r2SCAN+rVV10 predicts that the reaction O-Hf(NEtMe)3* + O3 → O-Hf(NEtMe)2(NMeCHMe-OOOH)* (oxidant's insertion; following O-H* + Hf(NEtMe)4 → O-Hf(NEtMe)3* + HNEtMe; the grafted Hf is bonded to one O and one OH of the surface) on α-cristobalite SiO2(101) with 4.9 single silanols per nm² (1.63 nm² cell) has an interatomic distance of the newly created C-O bond in the reaction product of 1.52 angstrom and an interatomic distance of the newly created H-O bond in the reaction product of 0.98 angstrom.